Calculated properties

Calculations on a Si atom (bonded to 2 H at 1.48 to 1.49 Å, 1 O at 1.64 Å and 1 Ge at 2.38 Å; bonded to the added H; 0.2 Å into the amorphous SiO2 from the Si0.75Ge0.25/SiO2 interface at the channel's lower face) at interstitial H (charge 0; spin moment 1 μB; 1.4 Å into the amorphous SiO2 from the Si0.75Ge0.25/SiO2 interface at the channel's lower face) in a stack of HfO2/SiO2/strained-Si0.75Ge0.25(001) stack (Si in-plane lattice parameter) with PBEsol ΔSCF on HSE06 geometries (remark: atoms' shifts narrowly missed their lab check; one small model of the interface; the alloy is an ordered stand-in; the frozen core made Si's shifts 12% too large in test molecules) yield an initial-state part of the Si 2p shift (relative to the same atom without the defect) of -0.14 eV and a final-state (screening) part of the Si 2p shift (relative to the same atom without the defect) of 0.19 eV.